Computed values

isolated neutral Sr–Sb atom pair, lowest electronic state found, relative to the separate atoms | scalar-relativistic Hartree-Fock (remark: not checked against measurements) | interaction energy ΔE_int at 0.7 Å 990.4 eV | interaction energy ΔE_int at 0.8 Å 600.2 eV | interaction energy ΔE_int at 0.9 Å 376.3 eV | interaction energy ΔE_int at 1 Å 246.8 eV | interaction energy ΔE_int at 1.1 Å 167.9 eV | interaction energy ΔE_int at 1.2 Å 116.9 eV
amorphous SiO2 with 2.1 OSiMe3 and 2.1 OH per nm², recoil ejection of CH3 from the surface, kick along the outward normal to the group CH3 as a whole, which has 1 C-Si bond to the surface and whose C lies 0.92 Å below the highest atom, 1.45 nm² cell at 0 K | r2SCAN+rVV10 on r2SCAN geometries (remark: not checked against measurements; a learned potential made the glass) | unrelaxed removal energy of neutral CH3 (all atoms fixed) 4.38 eV
sapphire (aluminum oxide), K_Al center | r2SCAN with HSE06 band edges + a polaron self-interaction correction (remark: the host's gap may be too narrow) | (1-/2-) double acceptor level above the valence band 3.04 eV | (1-/2-) double acceptor level below the conduction band 5.07 eV
H solute atom at the [1-10]-axis Σ3 symmetric tilt CSL boundary on the (111) plane of bcc W, substituting on the most compressed W site, one solute atom per 0.70 nm² | r²SCAN (remark: this method missed its lab check; the solute relaxes over 1 Å off that site) | solute binding energy relative to an interstitial site in bulk W, negative if bound 0.45 eV
the gas-phase dissociative electron attachment e⁻ + CH2FCN → CH2F⁻ + CN, parent molecule: fluoroacetonitrile | B2GP-PLYP-D3(BJ)//ωB97X-D3(BJ) (remark: not checked against measurements) | thermodynamic threshold energy at 0 K 4.98 eV
interstitial hydrogen close to the interface of Al2O3 with the (0001) face of 4H-SiC, 4.8 Å into the 4H-SiC from interface 2, the C face, (000-1), of 4H-SiC against Al2O3, bonded to 1 C + 1 Si at charge +1, bonded to 3 Si at charge -1 | HISS (remark: one site in one model; the same calculation in HSE06 missed its lab check) | (+1/-1) charge transition level above the VBM of 4H-SiC 2.13 eV
a-InGaZnO4 cooled at a rate of 3 × 10¹² K/s, In atom (with a share of the trapped electrons; neighbours O at 2.11, 2.21 and 2.39 Å; nearest metal Ga at 2.97 Å; 1.5 Å from the defect) at an O vacancy (charge 0; the missing O was bonded to 1 In, 1 Ga and 2 Zn; nearest metals In at 1.5 Å, Ga at 1.8 Å, Zn at 2.2 Å, Zn at 2.7 Å and Ga at 3.5 Å) | r²SCAN (remark: a learned potential made the glass; includes a lasting rearrangement of the glass) | number of s electrons gained within the atom's sphere on introducing the defect 0.23
the gas-phase reaction Al(N(CH3)2)2Br → Al(N(CH3)2)Br + N(CH3)2 | a collision-limit estimate on PBE0-D3(BJ) with Lindemann falloff (remark: not checked against measurements) | lg(k_upper / s⁻¹) at 300 °C, 100 Pa of N2 -12.4